When Nb4Co5Sb5 (space group I-4) is calculated with hybrid DFT (HSE06), the theoretical minimum direct band gap is 1.81 eV. We ran r²SCAN+U on the silver molybdenum oxide AgMo₃O₁₀ (space group P2/c) and found that its theoretical minimum direct band gap is 0.83 eV.